{"compound": "CaZnSi2N4", "space_group": "I-4", "method": "MACE-MPA-0 (machine-learned potential)", "stiffness matrix element C44 [GPa]": 126.6, "Poisson's ratio νH in the Hill approximation": 0.288, "aggregate compressional wave velocity VP [km/s]": 8.235, "speed of sound (shear waves, polycrystal) [km/s]": 4.490, "ΘD (elastic) [K]": 661.3}
{"compound": "SrY2S3", "space_group": "P-3m1", "method": "SevenNet-l3i5 (machine-learned potential)", "stiffness matrix element C44 [GPa]": 49.71, "Poisson's ratio νH in the Hill approximation": 0.311, "aggregate compressional wave velocity VP [km/s]": 5.213, "speed of sound (shear waves, polycrystal) [km/s]": 2.728, "ΘD (elastic) [K]": 319.1}
{"compound": "AlPSiS", "space_group": "P3m1", "method": "PET-OMat-S+D3(BJ) (machine-learned potential)", "stiffness matrix element C44 [GPa]": 15.04, "Poisson's ratio νH in the Hill approximation": 0.223}
{"compound": "SrAgF4", "space_group": "I4/mcm", "method": "SevenNet-l3i5 (machine-learned potential)", "stiffness matrix element C44 [GPa]": 21.62, "highest zone-center phonon frequency of the computed cell [cm⁻¹]": 391.1, "Poisson's ratio νH in the Hill approximation": 0.327, "aggregate compressional wave velocity VP [km/s]": 4.230, "speed of sound (shear waves, polycrystal) [km/s]": 2.147, "ΘD (elastic) [K]": 283.8}
{"compound": "Ni9HfTi8", "space_group": "P31m", "method": "MACE-MPA-0 (machine-learned potential)", "stiffness matrix element C44 [GPa]": 20.19, "highest zone-center phonon frequency of the computed cell [cm⁻¹]": 246.3, "NiTi–NiHf mixing energy (P31m endmembers as reference) [meV/atom]": 11.08, "Poisson's ratio νH in the Hill approximation": 0.415, "aggregate compressional wave velocity VP [km/s]": 4.815, "speed of sound (shear waves, polycrystal) [km/s]": 1.832}
{"compound": "MnFe2Ni", "space_group": "P4mm", "method": "PET-OMat-S (machine-learned potential)", "stiffness matrix element C44 [GPa]": 139.6, "Poisson's ratio νH in the Hill approximation": 0.116, "aggregate compressional wave velocity VP [km/s]": 4.931, "speed of sound (shear waves, polycrystal) [km/s]": 3.251, "ΘD (elastic) [K]": 479.6}
{"compound": "AgCu5", "space_group": "P4/mmm", "method": "EAM (force field)", "stiffness matrix element C44 [GPa]": 56.00, "Poisson's ratio νH in the Hill approximation": 0.380, "aggregate compressional wave velocity VP [km/s]": 4.035, "speed of sound (shear waves, polycrystal) [km/s]": 1.778, "ΘD (elastic) [K]": 253.8}
{"compound": "Y3Rh2In", "space_group": "P4/mmm", "method": "PET-MAD-S 1.6 (machine-learned potential)", "stiffness matrix element C44 [GPa]": 32.42, "Poisson's ratio νH in the Hill approximation": 0.342, "aggregate compressional wave velocity VP [km/s]": 3.938, "speed of sound (shear waves, polycrystal) [km/s]": 1.929, "ΘD (elastic) [K]": 229.7}
{"compound": "Zr2AgAl2", "space_group": "P4/mbm", "method": "SevenNet-l3i5 (machine-learned potential)", "remark": "doubtful: it relaxed to a cell whose proportions differ from the given one's by over 8%", "stiffness matrix element C44 [GPa]": 59.65, "Poisson's ratio νH in the Hill approximation": 0.306, "aggregate compressional wave velocity VP [km/s]": 5.056, "speed of sound (shear waves, polycrystal) [km/s]": 2.674, "ΘD (elastic) [K]": 329.8}
{"compound": "BaCuSn3", "space_group": "I4mm", "method": "MACE-MPA-0 (machine-learned potential)", "stiffness matrix element C44 [GPa]": 21.23, "Poisson's ratio νH in the Hill approximation": 0.344, "aggregate compressional wave velocity VP [km/s]": 3.214, "speed of sound (shear waves, polycrystal) [km/s]": 1.568, "ΘD (elastic) [K]": 173.8}
{"compound": "BaPt4Al4", "space_group": "I4/m", "method": "PET-MAD-S 1.6 (machine-learned potential)", "stiffness matrix element C44 [GPa]": 33.23, "Poisson's ratio νH in the Hill approximation": 0.329, "aggregate compressional wave velocity VP [km/s]": 4.194, "speed of sound (shear waves, polycrystal) [km/s]": 2.119, "ΘD (elastic) [K]": 261.1}
{"compound": "WCr3Al2C2", "space_group": "P3m1", "method": "PET-OMat-S (machine-learned potential)", "stiffness matrix element C44 [GPa]": 110.6, "Poisson's ratio νH in the Hill approximation": 0.241, "aggregate compressional wave velocity VP [km/s]": 6.656, "speed of sound (shear waves, polycrystal) [km/s]": 3.890, "ΘD (elastic) [K]": 564.2}